Computed values

double perovskite Sr2GdSbO6 was studied in DFT (r2SCAN), where its bulk modulus B equals 142 GPa. La10Si3Sb3 (P-62m, no. 189) was studied in DFT (r2SCAN), where its bulk modulus B equals 52 GPa.